CoMnNi8Pd2 (I4mm) by PBEsol → V/N 11.3 Å³/atom